Calculated properties

When Mg on C's site next to O on C's site in C (Fd-3m) (charge 0, spin 1, about Cs symmetry, nucleus: Mg with 1 O at 1.73 Å and 10 C at 1.83 to 2.59 Å, part of the defect, 2.43 Å from the atom with the most spin) is calculated with DFT-HSE06 (remark: the ground state is unsure; the isotropic part lacks core polarization), the ²⁵Mg principal hyperfine coupling constant of smallest magnitude is 0.32 MHz, the principal value of A(²⁵Mg) with the second-largest magnitude is 7.10 MHz and the largest-magnitude principal value of the ²⁵Mg hyperfine tensor is 7.95 MHz. When a pair made of a F dopant on an O site and a Mg dopant on a Ti site in tetragonal strontium titanate (I4/mcm, tetragonal) (charge 0, spin 1/2, on the O site with 4 Sr and 2 Ti at a mean 2.49 Å, about C1 symmetry, nucleus: Mg with 5 O at 1.99 to 2.04 Å and 1 F at 2.02 Å, part of the defect, 2.04 Å from the atom with the most spin) is calculated with DFT-HSE06 (remark: this charge is never the stable one; some of the distortion may be the host's own; the isotropic part lacks core polarization), the ²⁵Mg principal hyperfine coupling constant of smallest magnitude is 1.75 MHz, the principal value of A(²⁵Mg) with the second-largest magnitude is 2.52 MHz and the largest-magnitude principal value of the ²⁵Mg hyperfine tensor is 2.56 MHz.